Computed values

We ran PBEsol on orthorhombic Ca2Nb4Ir3Pt (Amm2) and found that its mean separation ⟨d⟩ between platinum and its 5 closest neighbors is 2.602 Å.